tetragonal Al6WNb (P4/mmm) was studied in r2SCAN, where its near-Fermi-level density of states (DOS, window half-width ≈ 0.4 eV) equals 0.401 states/eV per atom.
Within PBEsol, a film with its surfaces parallel to the (001) planes of TiSi2 (titanium disilicide) (~7 Å thick, outermost Si replaced by Ta) is found to have an average nearest-neighbor distance of 2.578 Å, a z_max − z_min of the atomic positions of 6.245 Å and a nearest-neighbour distance from a substitution site to the rest of the slab of 2.644 Å.
Within PBE0@PBE, cubic GaB3As4 (P-43m) is found to have a calculated band gap E_g of 1.75 eV.
Experiment gives WC (P-6m2) a mean surface energy of 2.8 J/m². Within PET-MAD-S 1.6 (machine-learned potential), the (11-20) facet of hexagonal tungsten monocarbide (thickness t = 7.3 Å) is found to have a surface energy of 4.00 J/m².